{"compound": "tetragonal KCaBi", "space_group": "No. 129", "method": "vdW-DF-cx", "formation energy [eV/atom]": -0.73}
{"compound": "hexagonal PbF2", "space_group": "No. 194", "method": "HSE06", "theoretical band gap [eV]": 5.37, "experiment": "PbF2 (phase not stated): band gap 5.8 eV (300 K)"}
{"compound": "rhombohedral NaYTc2O6", "space_group": "No. 146", "method": "r2SCAN", "largest atomic moment [μB]": 1.68, "magnetisation [T]": 0.00, "lead of parallel spins over the best other order [meV per magnetic atom]": -58}
{"compound": "LaHBr2", "space_group": "P63/mmc", "method": "PBE", "theoretical least direct gap [eV]": 3.80}
{"compound": "(N4H4)(Cl2)2", "space_group": "P-1", "method": "r2SCAN+rVV10", "theoretical band gap [eV]": 1.99}
{"compound": "tetragonal BaMn2Si2", "space_group": "No. 139", "method": "r2SCAN+rVV10", "magnetic moment [μB/atom]": 0.00}
{"compound": "tetragonal AgMnTe2", "space_group": "No. 122", "method": "PBE", "volume [Å³/atom]": 30.8}
{"compound": "EuMg2", "space_group": "P6/mmm", "method": "PBE", "largest atomic moment [μB]": 6.95, "magnetisation [T]": 0.00, "size of the spin polarisation at Fermi level [%]": 0.0, "lead of parallel spins over the best other order [meV per magnetic atom]": -1}